Calculated properties

When cubic La-Co-Ga compound La3Co4Ga4 in I-43m is calculated with r2SCAN, the states at the Fermi level is 0.61 per eV per atom.

When orthorhombic MgK2Br3F in Immm is calculated with r2SCAN+rVV10, the energy of formation is -2.27 eV/atom.

We ran r2SCAN on AgGa8 in I4/mmm and found that its plasma frequency is 8.91 eV, its rms Fermi velocity is 12.7 ×10⁵ m/s, its resistivity times mean free path is 8.35 ×10⁻¹⁶ Ω m², its lowest plasma frequency is 8.68 eV, its highest plasma frequency is 9.35 eV and its resistivity times mean free path along best axis is 7.67 ×10⁻¹⁶ Ω m².

When YbNb3O6 in P6322 is calculated with r2SCAN, the largest spin moment within a sphere is 0.58 μB, the mean spin splitting in the top 1 eV of filled states is 0.008 eV, the mean spin splitting in the bottom 1 eV of empty states is 0.004 eV, the largest spin polarisation of a current is 0.0 % and the best other order less best altermagnet is -0.1 meV per magnetic atom.

When trigonal PtTeS in P3m1 is calculated with r2SCAN+rVV10, the energy of formation is -0.38 eV/atom.

When TlLaSnBr6 in P-31c is calculated with r2SCAN+rVV10, the mean Bader basin volume (Tl) is 33.4 Å³, the mean Bader basin volume (La) is 21.9 Å³, the mean Bader basin volume (Sn) is 23.3 Å³ and the mean Bader basin volume (Br) is 42.5 Å³.

When Sr2YNi2AlO7 in Ima2 is calculated with r2SCAN+U, the elastic constant (C44) is 54.9 GPa, the elastic constant (C55) is 34.7 GPa and the elastic constant (C66) is 39.2 GPa.

When TiMoGaC in P-6m2 is calculated with r2SCAN, the resistivity times mean free path along worst axis is 34.3 ×10⁻¹⁶ Ω m².